Simulation summary

At the r2SCAN+rVV10 level, La3SeS2 (Immm, No. 71) shows a width of the photon-energy range with hyperbolic dispersion of 0.00 eV and a mean imaginary part of the interband dielectric function from 800 to 2500 nm of 4.8.
At the r²SCAN level, CuPtSbSe3 (P212121) shows a Cu–Se nearest-neighbor distance of 2.37 Å, a Pt–Se nearest-neighbor distance of 2.44 Å and a Sb–Se nearest-neighbor distance of 2.69 Å.
At the r2SCAN+rVV10 level, Ba3ScTe5 (P63/mcm, No. 193) (remark: metallic, and in good metals electrons carry most of the heat) shows a Pugh's ductility index (B/G) of 1.73, a P-wave velocity VP of 3.27 km/s, a transverse sound velocity of 1.87 km/s, an average sound speed v_avg of 2.08 km/s, a Debye temp. of 191 K and a theoretical minimum κL of 0.37 W m-1 K-1.
At the r2SCAN shifted to the HSE06 gap level, silver fluoroborate (Cmcm, No. 63) shows a direct optical absorption onset E_onset at 1 μm⁻¹ of 6.02 eV, a calculated absorption edge offset above Eg of 0.71 eV, a direct optical absorption onset E_onset at 10 μm⁻¹ of 9.30 eV, an absorption coefficient at 589 nm from direct transitions of 0.00 per μm and a maximum theoretical PV efficiency for a 0.5-micrometer-thick absorber (direct absorption only) of 0.0 %.
At the r2SCAN+U level, CeFe(PO4)2 (P-3) shows an average Bader volume of Ce of 17.6 Å3, an average Bader volume of Fe of 7.4 Å3, an average Bader volume of P of 2.7 Å3 and an average Bader volume of O of 14.5 Å3.
According to r²SCAN, ErNiGa4 (Cmcm, No. 63) has an enthalpy of formation of -0.56 eV/atom.
At the r²SCAN level, Sr2IO6 (P4/mnc) shows a magnitude of CQ(I) of 54.6 MHz and a highest nuclear quadrupole resonance frequency of iodine of 16.4 MHz.
According to r²SCAN, Ti5MnAl2 (I4/mmm, No. 139) has a Ti–Mn nearest-neighbor distance of 2.69 Å, a first-neighbor distance r(Ti–Ti) of 2.69 Å and a Ti–Al nearest-neighbor distance of 2.78 Å.
According to r2SCAN with spin–orbit coupling, C15H14CuIN6O2 (P-1, No. 2) has an electronic band gap at the r2SCAN+SOC level of 1.44 eV.
At the r²SCAN level, Ca4FeNi2C5 (C2/m, No. 12) shows an enthalpy of formation of -0.22 eV/atom.
According to r2SCAN+rVV10, CsGeAsCl6 (P312, No. 149) has an electron DOS mass mde of 1.2 m₀, an effective density of states in the conduction band at 300 K of 3.1e+19 cm^-3, a splitting between the lowest and second-lowest conduction bands of 0.29 eV, a valence-band hole effective mass of 26 m₀, a hole density-of-states effective mass of 24 m₀ and a Nv at 300 K of 2.9e+21 cm^-3.
According to r2SCAN+rVV10, CsNaZnS2 (C2/c, No. 15) has a hole effective mass at 9° from the normal to the bc plane of 0.82 m₀, a hole mass along the b-axis of 2.5 m₀ and an effective hole mass along a direction tilted 9° from the c axis of 2.8 m₀.
According to r2SCAN+rVV10, La6AsSe5 (C2/m) has a wavelength at the reflectance minimum of 600 nm and a reflectivity at the dip of 13 %.
According to r²SCAN, Li3LaSb2 (P-3m1, No. 164) has an energy separation ΔE to the next valence band of 0.07 eV.
At the r²SCAN level, ScCo2Al (Pmma, No. 51) shows an unscreened intraband plasma energy of 3.35 eV, a smallest eigenvalue of the unscreened plasma frequency tensor of 2.60 eV, a lowest bulk plasmon energy of 14.55 eV, a Q_LSP (−ε′/ε″) at 633 nm of 0.01, a solar absorptance of an opaque sample of 40 % and a T_vis of a 10 nm film of 21 %.
At the r²SCAN level, SrNi2Al9 (P6/mmm) shows a σ_abs/V for a small spherical nanoparticle in water at λ = 400–700 nm of 9.3 μm²/μm³ and a σ_abs/V for a small spherical nanoparticle in water at λ = 700–1350 nm of 3.8 μm²/μm³.
According to r²SCAN, Ti6Zn5In (Immm, No. 71) has a Ti–Zn nearest-neighbor distance of 2.74 Å, a first-neighbor distance r(Zn–Zn) of 2.76 Å and a Zn–In nearest-neighbor distance of 2.83 Å.
At the r²SCAN level, Ca2RuZn6 (P-3m1) shows a density of states at the Fermi level of 0.38 per eV per atom.
According to r²SCAN, Zr4AsN3 (P63/mmc, No. 194) has an enthalpy of formation of -1.70 eV/atom.
According to r2SCAN+rVV10, C10H2N4O8Pb3 (C2/c, No. 15) has an energy above the hull (EAH) of 138 meV atom⁻¹, an atomisation energy per atom of 5.59 eV/atom, a calculated density of 4.43 g cm⁻³ and a formation energy E_f calculated with spin–orbit coupling (SOC) of -0.632 eV/atom.
According to r²SCAN, Zr2RhGa2 (P4/mbm, No. 127) has a reflectivity (450 nm) of 53 %, a reflectivity (550 nm) of 52 %, a reflectivity (633 nm) of 48 % and a reflectivity (650 nm) of 48 %.
At the r²SCAN level, IrSi3P3 (P21) shows an average Bader volume of Ir of 21.0 Å3, an average Bader volume of Si of 10.0 Å3 and an average Bader volume of P of 21.9 Å3.
According to r²SCAN, Zr5NbZn4 (P4/mmm, No. 123) has a mean atomic volume of 18.9 Å^3/atom.
At the r²SCAN level, Y5PtAg2 (Pbam) shows a mean atomic volume of 25.8 Å^3/atom.